Simulation summary

1. Ca-Pd-Tl-Pb compound Ca3Pd3TlPb2 in Amm2: r2SCAN Pd 4d electron count per atom (filled states) 9.5, occupied Pd 4d band center relative to the Fermi level -2.92 eV, Tl 6s electron count per atom (filled states) 1.6, occupied Tl 6s band center relative to the Fermi level -6.71 eV, Tl 6p electron count per atom (filled states) 2.4, occupied Tl 6p band center relative to the Fermi level -2.08 eV
2. cesium lithium neptunium sulfide (CsLi3Np2S6) in C2/m: r2SCAN+rVV10 volume per atom 25.6 Å³ per atom
3. yttrium silver germanide (Y2AgGe2) in P4/mbm: r2SCAN reflectance at a wavelength of 450 nm 44 %, reflectance at a wavelength of 550 nm 42 %, reflectance at a wavelength of 633 nm 41 %, reflectance at a wavelength of 650 nm 40 %
4. Cu-Ti-Al compound Cu2TiAl in P63/mmc: r2SCAN modulus of the titanium nuclear quadrupole coupling e²Qq/h 12.5 MHz, highest Ti NQR frequency 2.67 MHz, Vzz(Al) 3.15 ×10²¹ V/m², asymmetry parameter η of the Al EFG tensor 0.00, modulus of the aluminum nuclear quadrupole coupling e²Qq/h 11.2 MHz, highest Al NQR frequency 3.35 MHz
5. Tb-Al compound Tb3Al in Pm-3m: r2SCAN (remark: 4f moments left out) volume scaling exponent of the magnetic moment 4.83, bulk modulus (K) 51.3 GPa
6. potassium lithium ruthenium bromide (KLiRuBr6) in P312: r2SCAN+rVV10 net magnetic moment μ 0.00 Bohr magnetons per atom
7. TiV4Mo in F-43m: r2SCAN density of states at the Fermi level 1.86 per eV per atom
8. CuGe2P3 in Imm2: r2SCAN ε2^inter(3 eV) 16, ε2^inter(5 eV) 16
9. barium zirconium titanium oxide (Ba4Zr3TiO12) in P4/mmm: HSE06 calculated band gap Eg 3.33 eV
10. Sr-Ag-Au compound Sr3AgAu3 in C2/m: r2SCAN Vzz(Ag) 5.89 ×10²¹ V/m², asymmetry parameter η of the Ag EFG tensor 0.28
11. niobium molybdenum oxide (Nb2MoO8) in P1: r2SCAN energy offset between the first and second valence bands 0.01 eV
12. Zr-Fe-Co-Al compound Zr3Fe5Co3Al in R3m: r2SCAN mean Bader basin volume V_Bader of Zr 13.9 Å^3, mean Bader basin volume V_Bader of Fe 14.2 Å^3, mean Bader basin volume V_Bader of Co 14.4 Å^3, mean Bader basin volume V_Bader of Al 12.5 Å^3